{"formula": "NdScP2O8", "sg": "I-4m2", "xc": "HSE06", "volume [A^3/atom]": 11.9}